Ru6ZnSi5 (space group C2/m) was studied in r2SCAN+rVV10, where its density of states within about 0.4 eV of the Fermi level equals 0.280 states/eV per atom.
Within AM05, triclinic P4Re3 (space group No. 2) is found to have a density of states within about 0.4 eV of the Fermi level of 0.405 states/eV per atom.
monoclinic Al4Fe8U (space group No. 12) was studied in DFT-LDA (remark: doubtful), where its density of states within about 0.4 eV of the Fermi level equals 1.271 states/eV per atom, its spin polarisation near the Fermi level equals -13.98 % and its largest spin moment on one atom equals 1.557 μB.
Within HISS, Pt2Pd7 (space group P-62m) is found to have a density of states within about 0.4 eV of the Fermi level of 1.129 states/eV per atom.
Neutral Ta_Nb in orthorhombic Mo3NbTa4 (space group No. 47) (32-atom cell) was studied in HSEsol, where its density of states within about 0.4 eV of the Fermi level equals 0.792 states/eV per atom.
Pb_Bi in tetragonal Au4BiInSb2 (space group No. 139) (1 in 4) was studied in r2SCAN meta-GGA, where its density of states within about 0.4 eV of the Fermi level equals 0.434 states/eV per atom.
Within DFT (PBEsol), Li_Al in Cu2Sb-type AlGeMn (1 in 8) is found to have a density of states within about 0.4 eV of the Fermi level of 0.437 states/eV per atom, a spin polarisation near the Fermi level of -18.77 %, a net spin moment of the cell of 15.08 μB and a largest spin moment on one atom of 1.956 μB.
C_N (site 1 of 3) in monoclinic N5Zr6 (space group No. 12) (1 in 15) was studied in r2SCAN meta-GGA, where its density of states within about 0.4 eV of the Fermi level equals 0.336 states/eV per atom.
Within DFT (PBEsol), neutral v_F in triclinic FNPd (space group No. 2) (36-atom cell) is found to have a density of states within about 0.4 eV of the Fermi level of 0.314 states/eV per atom.
N_C (site 2 of 2) in hexagonal C3HfNb4 (space group No. 194) (16.7% N) was studied in r2SCAN+SOC, where its density of states within about 0.4 eV of the Fermi level equals 0.568 states/eV per atom.
Ir_Cu in rhombohedral AgCu (space group No. 166) (1 in 16) was studied in vdW-DF, where its density of states within about 0.4 eV of the Fermi level equals 0.294 states/eV per atom.
Neutral v_Sn (site 7 of 7) in trigonal Ge4SiSn7 (space group No. 156) (36-atom cell) was studied in r2SCAN meta-GGA, where its density of states within about 0.4 eV of the Fermi level equals 0.252 states/eV per atom.
Neutral v_Sn (next to 5 Ni and 1 Sn) in monoclinic Ni7Sn8 (space group No. 10) (30-atom cell) was studied in r2SCAN+rVV10, where its density of states within about 0.4 eV of the Fermi level equals 0.463 states/eV per atom.
Fe substituting for Ni (site 4 of 5) in PtNi7Ge8 (space group Cm) (1 in 14) was studied in DFT-LDA, where its density of states within about 0.4 eV of the Fermi level equals 0.347 states/eV per atom.
Within optPBE-vdW, Na_Pd in L12 FePd3 (1 in 24) is found to have a density of states within about 0.4 eV of the Fermi level of 1.023 states/eV per atom, a spin polarisation near the Fermi level of -57.85 %, a net spin moment of the cell of 32.09 μB and a largest spin moment on one atom of 3.167 μB.
tetragonal Nb14WZn (space group No. 123) was studied in DFT (PBEsol), where its density of states within about 0.4 eV of the Fermi level equals 1.046 states/eV per atom.
Within HSE06 hybrid DFT, Cd substituting for Cu in RbCu4Se3 (space group P4/mmm) (1 in 16) is found to have a density of states within about 0.4 eV of the Fermi level of 0.305 states/eV per atom.
Within DFT (PBEsol), Bi_Nb in L21 AlNbRu2 (12.5% Bi) is found to have a density of states within about 0.4 eV of the Fermi level of 0.115 states/eV per atom.
Neutral v_Cu in monoclinic Au4CuPd3 (space group No. 12) (32-atom cell) was studied in HISS (remark: doubtful: the average over energy may be far from the value at the Fermi level itself, and can even change the other way), where its density of states within about 0.4 eV of the Fermi level equals 0.233 states/eV per atom.
Within r2SCAN+SOC, a neutral Ga vacancy (6-fold site) in Pt6Ga8Si (space group R-3) (30-atom cell) is found to have a density of states within about 0.4 eV of the Fermi level of 0.215 states/eV per atom.
Ta_Cr in cubic Cr3Si (space group No. 223) (1 in 24) was studied in r2SCAN+rVV10, where its density of states within about 0.4 eV of the Fermi level equals 0.631 states/eV per atom.
Within HSE06 hybrid DFT, Ag_Au (next to 2 Ni and 6 Sn) in trigonal Au3CuNi2Sn6 (space group No. 162) (1 in 9) is found to have a density of states within about 0.4 eV of the Fermi level of 0.321 states/eV per atom.
Within r2SCAN meta-GGA, neutral v_Pd in tetragonal Al5PdRh4 (space group No. 123) (40-atom cell) is found to have a density of states within about 0.4 eV of the Fermi level of 0.282 states/eV per atom.
Cu5Zn4Sn (space group P4/mmm) was studied in r2SCAN+D3(BJ), where its density of states within about 0.4 eV of the Fermi level equals 0.232 states/eV per atom.